First-principles data

We ran r2SCAN-L on the AlTa2 (101) surface [No. 140] (13.9 Å thick film) and found that its calculated band gap is 0.0 eV. When bulk AlTa2 (P42/mnm) is measured, the band gap is 0 eV (metallic, no gap).

When a Mn-on-Fe substitution in Fe2EuSi2 [No. 139] (sublattice concentration 1/10) is calculated with DFT-PBEsol, the lattice parameter a is 3.929 Å, the cell parameter along the c axis is 9.794 Å, the avg. dopant–NN distance (4 neighbors) is 2.320 Å and the relative change in volume per atom is 0.485 %.

We ran DFT-r2SCAN on a Rb-on-Cs substitution in InCs2F5 [No. 123] (sublattice concentration 1/8) and found that its calculated largest energy gap near the Fermi level is 5.898 eV and its calculated E_LUMO − E_HOMO is 5.898 eV.

We ran DFT-PBEsol on the AlWO4 (100) surface [No. 65] (12.7 Å thick film) and found that its calculated band gap is 0.0 eV.

We ran DFT-r2SCAN on a vanadium-on-Ti substitution in lithium niobate-type TiMgO3 (sublattice concentration 1/8) and found that its substitution energy E_sub is 2.6 eV.

When a neutral O vacancy defect (site 4 of 8) in ordered Cd2Sn2.5Ge0.5O8 [No. 2] (supercell of 52 atoms) is calculated with DFT-HSE06, the mean outward NN displacement Δr around the defect is 0.063 Å and the maximum host-atom displacement is 0.429 Å.

When ZrTa2 [P63/mmc] is calculated with DFT-r2SCAN, the lattice parameter a is 5.573 Å and the cell parameter along the c axis is 8.946 Å.

We ran PET-OMAD-S (machine-learned potential) on Al2Cu2Ca [No. 129] (remark: without LO-TO splitting) and found that its maximum zone-center phonon frequency (no LO-TO splitting) is 305 cm-1.

We ran DFT (LDA) on MnTiSb [No. 194] (remark: doubtful) and found that its calculated band gap is 0.0 eV.

We ran DFT-PBEsol on a (100)-oriented film of FeBaSi3 (approximately 8 Å thick, indexed in the ordered unit cell, with Ni on the outermost Fe sites) and found that its N(E) within ~0.2 eV of EF is 0.625 states/eV per atom.

We ran r2SCAN+SOC on the RuTa11 (001) surface [No. 71] (20.6 Å thick film) (remark: doubtful: it includes the strain energy of another functional's geometry) and found that its surface energy is 2.7 J m⁻².

We ran DFT-PBEsol on HfYBa2O6 [No. 225] (remark: doubtful: a missing or small moment may come from starting with too little spin, or none) and found that its N(E) within ~0.4 eV of EF is 0.801 states/eV per atom.

When a Cd-on-Al substitution in Al2Bi2BaO7 [No. 155] (Cd doping level: 25%) is calculated with AM05, the net spin magnetic moment per cell is 1 μ_B and the maximum local spin moment is 0.275 μ_B.

We ran r2SCAN+SOC on Al6Pd4Ca [No. 187] and found that its N(E) within ~0.4 eV of EF is 0.327 states/eV per atom.

When Zn4Cd2S2TeSe3 [No. 8] is calculated with DFT-HSE06, the mean interatomic distance between tellurium and its 4 nearest neighbouring atoms is 2.659 Å and the mean interatomic distance between selenium and its 4 nearest neighbouring atoms is 2.507 Å.

We ran DFT-r2SCAN on Ru3Cr [No. 194] and found that its elastic stiffness constant C33 is 600.6 GPa, its elastic stiffness constant C44 is 169.1 GPa, its VRH Poisson's ratio is 0.273, its polycrystalline longitudinal elastic wave velocity vl is 6.961 km s⁻¹, its S-wave velocity of the polycrystalline material is 3.890 km s⁻¹ and its elastic Debye temperature θD is 548.0 K.

We ran DFT-PBEsol on a Hf-on-Zr substitution (next to 2 N and 2 Ru) in RuZr4N2 [No. 63] (sublattice concentration 1/16) (remark: doubtful: it relaxed to a cell whose proportions differ from the given one's by over 8%) and found that its N(E) within ~0.4 eV of EF is 0.505 states/eV per atom.

We ran DFT-r2SCAN on a Bi-on-Pb substitution (site 2 of 2) in SnPb3Se4 [No. 65] (Bi doping level: 16.7%) (remark: doubtful) and found that its net spin magnetic moment per cell is 0.154 μ_B and its maximum local spin moment is 0.047 μ_B.

We ran DFT-r2SCAN on the Ga2Co2Sr (100) surface [No. 139] (4.1 Å thick film) and found that its E_vac − EF is 3.3 eV.

We ran DD-PBE0 on a neutral Ga antisite on the Cu site in GaCuSi2O6 [No. 146] (supercell of 40 atoms) (remark: doubtful) and found that its calculated largest energy gap near the Fermi level is 2.148 eV.

We ran DFT-PBEsol on PdPt5Fe4 [No. 123] and found that its N(E) within ~0.4 eV of EF is 0.893 states/eV per atom, its spin polarization P close to the Fermi level is -17.29 % and its maximum local spin moment is 2.885 μ_B.

We ran DFT-HSE06 on Ni2Nb3 [No. 139] and found that its calculated band gap is 0.0 eV.

When an Au-on-Pt substitution (4-fold site) in Al4PdPt3Ca2 [No. 115] (sublattice concentration 1/12) is calculated with SevenNet-0 (machine-learned potential) (remark: doubtful: it relaxed to a cell whose proportions differ from the given one's by over 8%), the substitution energy E_sub is 0.7 eV.

We ran rev-vdW-DF2 on Ga2BN3 [Amm2] and found that its average volume per atom is 12 A^3/atom.